| formula | symmetry | case | method | remark | result | measured |
|---|---|---|---|---|---|---|
| rhombohedral palladium platinum telluride Pd<sub>3</sub>PtTe<sub>6</sub> | R3m, rhombohedral | - | MACE-MPA-0 (machine-learned potential) | - | formation energy -0.35 eV/atom | - |
| tetragonal tin cadmium selenide SnCdSe<sub>2</sub> | P4/mmm, tetragonal | - | r2SCAN meta-GGA | - | volume 25.0 Å³/atom | - |
| trigonal copper chromium gallium oxide Cu<sub>2</sub>CrGaO<sub>4</sub> | P-3m1, trigonal | spins 120° spiral | DFT (PBEsol) | - | magnetic moment 0.00 μB/atom | - |
| monoclinic MgZnSiO<sub>4</sub> | Cm, monoclinic | - | r2SCAN meta-GGA | - | density 4.229 g/cm³; mean distance to the nearest neighbour 1.826 Å; lattice constant a 10.81 Å; lattice constant b 2.909 Å; lattice constant c 4.881 Å; β of the conventional cell 111.5 ° | - |
| tetragonal Mn-Ru-Al compound MnRu<sub>5</sub>Al<sub>4</sub> | P4/mmm, tetragonal | - | DFT-LDA | - | density of states within about 0.2 eV of the Fermi level 0.768 states/eV per atom; spin polarisation near the Fermi level 23.01 %; largest spin moment on one atom 2.346 μB | - |
| monoclinic potassium lithium hafnium sulfide K<sub>2</sub>Li<sub>2</sub>HfS<sub>4</sub> | C2/m, monoclinic | on the lattice of K2Li2HfSe4 | AM05 | doubtful | electron effective mass 0.61 m_e | - |
| gamma-TaNO | - | +0.8% biaxial strain in the (100) plane | MACE-MPA-0 (machine-learned potential) | - | energy relative to the unstrained cell 1.726 meV/atom; mean in-plane stress, positive in tension 2.495 GPa | - |
| hexagonal vanadium oxide VO | P6<sub>3</sub>mc, hexagonal | - | HSE06 hybrid DFT | - | formation energy -1.62 eV/atom | VO (face-centred cubic, NaCl type, Fm-3m): formation enthalpy -432 kJ/mol, or -2.24 eV/atom (298 K) |
| tetragonal Ni<sub>4</sub>BGe | P4/mmm, tetragonal | - | PET-OMat-S (machine-learned potential) | - | elastic constant C44 32.90 GPa; Poisson's ratio (Hill average) 0.389; longitudinal speed of sound in a polycrystal 5.573 km/s; transverse speed of sound in a polycrystal 2.378 km/s; elastic Debye temperature 354.8 K | - |
| rhombohedral mercury cadmium zinc telluride HgCd<sub>3</sub>Zn<sub>4</sub>Te<sub>8</sub> | R3m, rhombohedral | +3.6% shear strain between [0001] and [1-100] | r2SCAN meta-GGA | - | hole mass (harmonic mean over directions) 0.204 m_e; energy relative to the unstrained cell 2.171 meV/atom; shear stress 0.601 GPa | - |
| tetragonal lanthanum palladium zinc antimonide La<sub>2</sub>Pd<sub>3</sub>ZnSb<sub>4</sub> | P-4m2, tetragonal | - | SOGGA | - | formation energy -0.81 eV/atom | - |
| orthorhombic Ru-Pt-Ni-Al compound RuPt<sub>4</sub>NiAl<sub>4</sub> | Amm2, orthorhombic | - | DFT-LDA | - | magnetic moment 0.00 μB/atom | - |